Calculated properties

formula  symmetry  case  functional  remark  result
SnSi₇  No. 115  -1% biaxial strain parallel to (001)  rVV10  -  E_strained − E_unstrained 2.118 meV atom⁻¹; average in-plane normal stress (+ tensile, − compressive) -1.489 GPa
Li₇TaO₆  No. 146  (112̄0) in-plane biaxial strain of -2.25%, no out-of-plane cell relaxation  PBEsol  -  E_strained − E_unstrained 7.261 meV atom⁻¹; average in-plane normal stress (+ tensile, − compressive) -5.931 GPa
C15 TiCr₂  -  -1.5% biaxial strain parallel to (001)  MACE-MPA-0 (machine-learned potential)  -  E_strained − E_unstrained 2.704 meV atom⁻¹; average in-plane normal stress (+ tensile, − compressive) -2.241 GPa
MnGaSi  I4/mmm  +2% biaxial strain in the (001) plane  SevenNet-0 (machine-learned potential)  -  E_strained − E_unstrained 5.824 meV atom⁻¹; average in-plane normal stress (+ tensile, − compressive) 3.529 GPa
Sn₂Ge₃SiN₈  No. 160  uniaxial strain ε = -1.5% along [0001]  PET-OMat-S (machine-learned potential)  -  E_strained − E_unstrained 3.086 meV atom⁻¹; uniaxial stress σ (positive in tension) -5.942 GPa
rock-salt MgSe  Fm-3m  +1.8% shear strain between [110] and [001]  r²SCAN  -  E_strained − E_unstrained 1.005 meV atom⁻¹; shear stress 0.880 GPa
RbKAu₂SeS  No. 38  +0.5% biaxial strain parallel to (001)  r²SCAN  -  E_strained − E_unstrained 0.130 meV atom⁻¹; average in-plane normal stress (+ tensile, − compressive) 0.137 GPa
VCo₃Al₂  No. 123  uniaxial strain ε = +2.4% along [001]  HISS  doubtful  E_strained − E_unstrained 1.275 meV atom⁻¹; uniaxial stress σ (positive in tension) 2.041 GPa
alpha-quartz GeO2  P3121  +1.5% biaxial strain in the (0001) plane  r²SCAN  -  E_strained − E_unstrained 1.391 meV atom⁻¹; average in-plane normal stress (+ tensile, − compressive) 1.074 GPa
ScInAl2N4  P-4m2  +2.4% biaxial strain in the (001) plane  r²SCAN  -  E_strained − E_unstrained 8.127 meV atom⁻¹; average in-plane normal stress (+ tensile, − compressive) 4.200 GPa
α-Al₄SiC₄  -  uniaxial strain ε = +2% along [11̄00]  r²SCAN  -  E_strained − E_unstrained 4.615 meV atom⁻¹; uniaxial stress σ (positive in tension) 6.540 GPa
Al₂NP  No. 160  -1.5% biaxial strain parallel to (0001)  N12  -  E_strained − E_unstrained 4.721 meV atom⁻¹; average in-plane normal stress (+ tensile, − compressive) -3.545 GPa
Y2CN2O2  P-3m1  +4.5% shear strain between [11-20] and [1-100]  r²SCAN  -  E_strained − E_unstrained 4.335 meV atom⁻¹; shear stress 2.207 GPa
CuAl  Pm-3m  +1.6% biaxial strain in the (001) plane  BEEF-vdW  doubtful  E_strained − E_unstrained -5.751 meV atom⁻¹
B₅Bi₂As₂Sb  No. 160  +2% biaxial strain parallel to (0001)  r²SCAN  -  E_strained − E_unstrained 10.70 meV atom⁻¹; average in-plane normal stress (+ tensile, − compressive) 4.758 GPa
fcc Ir  Fm-3m  +1.6% uniaxial strain along [110]  GFN1-xTB (tight binding)  -  E_strained − E_unstrained 3.816 meV atom⁻¹; uniaxial stress σ (positive in tension) 4.057 GPa
BaCaAg2As2  P-3m1  -2% biaxial strain in the (11-20) plane  r²SCAN+SOC  -  E_strained − E_unstrained 6.970 meV atom⁻¹; average in-plane normal stress (+ tensile, − compressive) -2.334 GPa
InAl₃SbAs₃  No. 156  +3% biaxial strain parallel to (101̄0)  N12  -  E_strained − E_unstrained 17.42 meV atom⁻¹; average in-plane normal stress (+ tensile, − compressive) 3.590 GPa
Cd₂Si₂PSbAs₂  No. 5  uniaxial strain ε = -1% along [010]  PET-MAD-S 1.6 (machine-learned potential)  -  E_strained − E_unstrained 0.496 meV atom⁻¹; uniaxial stress σ (positive in tension) -0.609 GPa
rhombohedral elemental antimony  No. 166  -0.5% biaxial strain parallel to (112̄0)  PBEsol  -  E_strained − E_unstrained 0.437 meV atom⁻¹; average in-plane normal stress (+ tensile, − compressive) -0.438 GPa
Bi₂S₂Se  No. 166  uniaxial strain ε = -0.8% along [11̄00]  rVV10  -  E_strained − E_unstrained 0.344 meV atom⁻¹; uniaxial stress σ (positive in tension) -0.496 GPa
Zr2RuSi2  Immm  +1% uniaxial strain along [001], other dimensions held  PET-OMat-S (machine-learned potential)  -  E_strained − E_unstrained 1.532 meV atom⁻¹; uniaxial stress σ (positive in tension) 2.858 GPa
GaNbO4  C2/m  +1.5% biaxial strain in the (001) plane  PBEsol  -  E_strained − E_unstrained 5.703 meV atom⁻¹; average in-plane normal stress (+ tensile, − compressive) 4.772 GPa
chalcopyrite silver aluminum disulfide  -  uniaxial strain ε = +1% along [001]  vdW-DF-C09  -  E_strained − E_unstrained 0.156 meV atom⁻¹; uniaxial stress σ (positive in tension) 0.257 GPa
strontium indium oxide  No. 62  +1.6% biaxial strain parallel to (001)  r²SCAN  -  E_strained − E_unstrained 5.237 meV atom⁻¹; average in-plane normal stress (+ tensile, − compressive) 3.850 GPa
silicon dioxide  No. 9  +1.6% biaxial strain parallel to (010)  r²SCAN+D4  -  E_strained − E_unstrained 1.951 meV atom⁻¹; average in-plane normal stress (+ tensile, − compressive) 1.325 GPa
CdMgSSe  No. 160  +0.75% biaxial strain parallel to (0001)  MS-PBEl  -  E_strained − E_unstrained 0.706 meV atom⁻¹; average in-plane normal stress (+ tensile, − compressive) 0.681 GPa
chalcopyrite cadmium germanium diphosphide  -  -0.5% biaxial strain parallel to (001)  SCAN+rVV10  -  E_strained − E_unstrained 0.415 meV atom⁻¹; average in-plane normal stress (+ tensile, − compressive) -0.552 GPa
NaLiCuPS₄  No. 82  -0.8% biaxial strain parallel to (001)  r²SCAN+D3(BJ)  -  E_strained − E_unstrained 0.314 meV atom⁻¹; average in-plane normal stress (+ tensile, − compressive) -0.330 GPa
rock-salt tin(II) selenide  No. 225  uniaxial strain ε = -1.5% along [111]  Hartree-Fock+SOC  -  E_strained − E_unstrained 6.129 meV atom⁻¹; uniaxial stress σ (positive in tension) -2.082 GPa
MgCd₂Hg₂Te₅  No. 160  (0001) in-plane biaxial strain of +2%, no out-of-plane cell relaxation  PBEsol  -  E_strained − E_unstrained 7.679 meV atom⁻¹; average in-plane normal stress (+ tensile, − compressive) 1.720 GPa
Ge3Si  Pmma  +3% biaxial strain in the (010) plane, other dimensions held  PBEsol  -  E_strained − E_unstrained 20.25 meV atom⁻¹; average in-plane normal stress (+ tensile, − compressive) 4.777 GPa